Simulation summary

VCoSr₂O₆ in P4/mmm, #123 (at p = 4 GPa) was studied in PBEsol (remark: doubtful), where its largest spin moment on one atom equals 1.515 μB.
FeAu₂ScO₄ in C2/m, #12 (+0.5% (001) biaxial strain) was studied in vdW-DF-cx, where its largest spin moment on one atom equals 3.849 μB.